Computed values

formula; symmetry; method; minimum first-shell distance around Mn [Å]; longest Mn–X distance (X = first-shell neighbor) [Å]
MnFe4Ni11; Cm; DFT (PBE); 2.508; 2.573
MoMn3O8; P2/m; DFT (PBE); 1.873; 1.974
Mn3Ga; Pm; DFT (PBEsol); 2.397; 2.625
MnFeCoNi; P2/m; DFT (PBE); 2.473; 2.507